Computed values

1. β-Si₃N₄, Os replacing Si, lowest-energy configuration for each charge state: DD-r2SCAN (remark: not checked against measurements) (+/0) level relative to the valence band maximum 2.02 eV, pressure coefficient of ε(+1/0) − EV 1 meV/GPa, ∂(E_CBM − ε(+1/0))/∂P 13 meV/GPa
2. YAl₃N₄ (Cm), As replacing N, ordered compound, not a random alloy, Wyckoff site 2a, 4 × Al at d_avg = 2.02 Å: r2SCAN with HSE06 band edges (remark: a lower state may be missing; an unsure finite-size correction; a charge may not be stable; the host's gap may be too narrow) (3+/2+) level relative to the valence band maximum 0.57 eV, (3+/2+) level's depth below the conduction band minimum 3.14 eV
3. HfZrO4 (Pc), Zn on Hf's site, an ordered alloy, in its lowest form at each charge: DD-r2SCAN (remark: a doubtful state; not checked against measurements) (0/2-) level relative to the valence band maximum 1.67 eV, pressure coefficient of ε(0/-2) − EV -3 meV/GPa, ∂(E_CBM − ε(0/-2))/∂P 17 meV/GPa
4. 4H-SiC, La replacing C, Wyckoff 2b site, 4-fold coordinated by Si, mean neighbour distance 1.88 Å: HSE06 (remark: less sure for a partly filled d or f shell; a charge may not be stable; an unsure finite-size correction; the host's gap may be too narrow; not checked against measurements) (5+/3+) level relative to the valence band maximum 0.25 eV, (5+/3+) level's depth below the conduction band minimum 2.88 eV
5. zinc-blende InP (F-43m), N on P's site next to interstitial H, in its lowest form at each charge: HSE06 (+/0) level relative to the valence band maximum 1.30 eV, pressure coefficient of ε(+1/0) − EV -11 meV/GPa, ∂(E_CBM − ε(+1/0))/∂P 100 meV/GPa
6. zinc-blende GaAs (F-43m), interstitial Ru: r2SCAN with HSE06 band edges (remark: a lower state may be missing; spin-orbit coupling matters here, and is left out; less sure for a partly filled d or f shell; a charge may not be stable) (2+/+) level relative to the valence band maximum 0.24 eV, (2+/+) level's depth below the conduction band minimum 1.12 eV
7. substitutional defect (CO)_Se in an unsupported 2H-MoSe₂ monolayer: rev-vdW-DF2 (remark: such values missed their lab check) (-/2-) level relative to the valence band maximum 1.95 eV, (-/2-) level's depth below the conduction band minimum -0.46 eV, position of the -1/-2 defect transition level relative to E_vac -3.58 eV
8. monoclinic HfO2 (P21/c), Rh on Hf's site, net spin 0 μB at charge -3 and 1 μB at charge -4, in a metastable form at charge -3: HSE06 (remark: one charge is never the lowest (negative U)) (3-/4-) level relative to the valence band maximum 4.77 eV, (3-/4-) level's depth below the conduction band minimum 0.95 eV
9. W adatom on free-standing monolayer 2H-MoS₂: HSE06 (remark: the same atoms are lower as another defect; such values missed their lab check) (2+/+) level relative to the valence band maximum -0.28 eV, (2+/+) level's depth below the conduction band minimum 2.50 eV, position of the +2/+1 defect transition level relative to E_vac -6.66 eV, (+/0) level relative to the valence band maximum 0.78 eV, (+/0) level's depth below the conduction band minimum 1.44 eV, position of the +1/0 defect transition level relative to E_vac -5.60 eV
10. C (Fd-3m), Mn on C's site: r2SCAN with HSE06 band edges (remark: less sure for a partly filled d or f shell; the host's gap may be too narrow; this method missed its lab check) (+/0) level relative to the valence band maximum 1.60 eV, (+/0) level's depth below the conduction band minimum 3.70 eV, (0/-) level relative to the valence band maximum 3.13 eV, (0/-) level's depth below the conduction band minimum 2.17 eV
11. ordered Ge₀.₂₅Si₀.₇₅ (P-4m2), Li replacing Ge, ordered alloy: HSE06 (remark: a charge may not be stable; this method missed its lab check) (0/-) level relative to the valence band maximum 0.50 eV, (0/-) level's depth below the conduction band minimum 0.43 eV, (-/2-) level relative to the valence band maximum 0.73 eV, (-/2-) level's depth below the conduction band minimum 0.19 eV
12. B1 MgO, O vacancy next to a Mg vacancy, lowest-energy configuration for each charge state: HSE06 (remark: not checked against measurements) (-/2-) level relative to the valence band maximum 4.99 eV, pressure coefficient of ε(-1/-2) − EV 19 meV/GPa, ∂(E_CBM − ε(-1/-2))/∂P 45 meV/GPa